| Formula | System | Functional | Remark | Result |
|---|---|---|---|---|
| SiO2 on 4H-SiC(1-100) | O atom (bonded to 2 Si at 1.63 to 1.65 Å with an angle of 124°; 3.1 Å from the defect's centre; 0.3 Å into the amorphous SiO2 from the interface) at interstitial H (charge -1; 1.2 Å into the amorphous SiO2 from the interface) in a stack | r2SCAN ΔSCF on HSE06 geometries | atoms' shifts narrowly missed their lab check; one small model of the interface; its carriers may lie in a trap of the stack's own; atoms move off their sites; the H stays a proton, with its electrons on the stack's own atoms | O 1s CLS vs. the same atom with the defect absent -0.35 eV |
| NiCl2 + CH3SH → Ni(CH3S)Cl + HCl (gas-phase protonolysis) | - | r2SCAN-D4//ωB97X-D3(BJ) | the same calculation in ωB97M-V missed its lab check on transition metals' reaction enthalpies | Δ_rH(298 K) 27.2 kJ mol⁻¹ |
| amorphous In-Ga-Zn oxide (In:Ga:Zn = 1:2:1) | In atom (bonded to 5 O; 3.93 Å from the defect) at an O vacancy with one H 2.3 Å away (charge -1; as H on metal; the missing O was bonded to 1 In, 2 Ga and 1 Zn; the metals nearest to the vacant site are Ga at 1.6 Å, In at 1.7 Å, Ga at 2.5 Å, Zn at 2.6 Å and In at 3.7 Å) | LAK on r2SCAN geometries | such values missed their lab check, which had only other elements; a learned potential made the glass; metals trap two of the electrons, and in HSE06 such forms are almost never as stable as charge +1 | C_Q(¹¹⁵In) -265 MHz |
| 4H-SiC (11-20), clean | surface C atom (bonded to 3 Si, and to C of the adsorbate; level with the adsorbate-free surface's top heavy atom) beside intact adsorbed aniline, adsorption density 0.93 nm⁻² | HSE06 ΔSCF on r2SCAN+rVV10 geometries | - | binding energy E_b of the carbon 1s level with respect to the vacuum level of the surface without adsorbates (calibrated to one measured line) 288.93 eV; C 1s CLS relative to the substrate component 1.03 eV |